Simulation summary

| Formula | Space group | Case | Functional | Remark | Result |
|---|---|---|---|---|---|
| HfNAt | - | sheet | HISS | - | electron affinity 3.46 eV |
| FeSi2 (iron disilicide) | No. 123 | - | MS-B86bl | - | average DOS within approximately ±0.4 eV of the Fermi level 0.375 states/eV per atom |
| Hf3PtS8 | - | Va_S^{×} (site 4 of 4) in a sheet, 36-atom supercell | HSE | - | calculated maximum gap around the Fermi energy 2.076 eV; calculated E_gap (HOMO-LUMO) 2.076 eV |
| In2BP3 (100) surface | No. 119 | thickness t = 5.6 Å | PBEsol+D3 | doubtful: it includes the strain energy of another functional's geometry | γ_surf 0.91 J m-2 |
| ordered FeCoPd2As1.5P0.5 | No. 42 | - | GGA-PBEsol | - | average DOS within approximately ±0.4 eV of the Fermi level 0.846 states/eV per atom; polycrystalline shear modulus in the Voigt-Reuss-Hill approximation 48.77 GPa; isotropic Young's modulus in the Voigt–Reuss–Hill (VRH) scheme 134.8 GPa; highest zone-center phonon frequency of the computed cell 427.4 1/cm; alloy formation enthalpy from the P-4m2 parent compounds FeCoPd2P2 and FeCoPd2As2 4.458 meV per atom; Poisson's ratio (Voigt–Reuss–Hill average) 0.381 |
| ScAuAg (110) surface | No. 123 | thickness t = 5.0 Å | r²SCAN | - | mean NN distance 2.821 Å; slab thickness between the outermost nuclei 2.484 Å; separation of the closest pair of atoms 2.791 Å |
| TaMoS2Se2 | No. 10 | - | rVV10 | without LO-TO splitting | top zone-centre optical mode 368 1/cm |
| L12 TmAl3 (111) surface | - | thickness t = 7.2 Å | GGA-PBEsol | - | average DOS within approximately ±0.2 eV of the Fermi level 2.555 states/eV per atom; electron spin polarization in an energy window around E_F -66.28 %; largest on-site spin moment 1.338 Bohr magnetons |
| Sc2VAlO6 | No. 146 | Si_Al, site fraction 1/4 | HSEsol | - | net spin magnetisation per cell 9 Bohr magnetons |
| Mg2PdGa3 (10-10) surface | No. 194 | thickness t = 13.6 Å | HSE | - | WF 3.90 eV |
| Cu2Si | No. 189 | - | PET-MAD-S 1.6 (machine-learned potential) | - | elastic stiffness coefficient c44 20.63 GPa; Poisson's ratio (Voigt–Reuss–Hill average) 0.366; longitudinal sound speed in the polycrystalline material 4.994 km s⁻¹; speed of sound (shear waves, polycrystal) 2.294 km s⁻¹; θ_D from the mean sound velocity 336.4 K |
| TiMoC | R3m | (11-20) surface, 9.1 Å film | DFT-LDA | doubtful: the cells may differ in a second way, such as a distortion that only some of them made, so their differences needn't come from the stated change | average DOS within approximately ±0.2 eV of the Fermi level 0.816 states/eV per atom |